PBEsol+U predicts that GdPt$_3$ (space group Pm$\bar{3}$m, No. 221) has a density of states within about 0.2 eV of the Fermi level of 0.668 states/eV per atom, a mean Fermi velocity of 4.135 10⁵ m/s, a spin polarisation near the Fermi level of -2.24 % and a largest spin moment on one atom of 7.007 μB.
DFT (PBEsol) predicts that WVS4 (space group P-6m2, No. 187) (lattice fixed to that of WMoS4) has a density of states within about 0.2 eV of the Fermi level of 0.327 states/eV per atom, a spin polarisation near the Fermi level of -30.35 % and a largest spin moment on one atom of 0.781 μB.
PBEsol+SOC gives Ru$_2$AsS (space group Pmm2, No. 25) (under 5 GPa pressure) a density of states within about 0.2 eV of the Fermi level of 0.512 states/eV per atom and a mean Fermi velocity of 3.681 10⁵ m/s.
DFT-LDA predicts that hexagonal close-packed Pd has a density of states within about 0.2 eV of the Fermi level of 2.233 states/eV per atom.
DFT (PBE) predicts that C15 ZrW$_2$ (+0.75% equibiaxial strain in (001)) has a density of states within about 0.2 eV of the Fermi level of 0.471 states/eV per atom, an energy relative to the unstrained cell of 1.874 meV/atom and a mean in-plane stress, positive in tension of 2.256 GPa.
r2SCAN meta-GGA predicts that MoZr$_2$N$_3$ (space group P$\bar{3}$m1, No. 164) (cell parameters taken from HfZr$_2$N$_3$) has a density of states within about 0.2 eV of the Fermi level of 0.497 states/eV per atom.
DFT (PBE) gives ScGaN$_2$ (space group P4/mmm, No. 123) (remark: doubtful) a density of states within about 0.2 eV of the Fermi level of 0.020 states/eV per atom.
AM05 predicts that MnNbP$_2$ (space group P$\bar{3}$m1, No. 164) (under 4.5 GPa pressure) has a density of states within about 0.2 eV of the Fermi level of 0.560 states/eV per atom, a mean Fermi velocity of 3.304 10⁵ m/s, a spin polarisation near the Fermi level of -2.35 % and a largest spin moment on one atom of 1.600 μB.